Computed values

| Formula | Space group | System | Functional | Remark | Top optical phonon [cm-1] |
|---|---|---|---|---|---|
| CsLaO8S2 | P-3m1 | - | r²SCAN+D3(BJ)-ATM | without LO-TO splitting | 1284 |
| Sr3InO | Pm-3m | +1% biaxial strain in the (001) plane | GGA-PBEsol | without LO-TO splitting | 244 |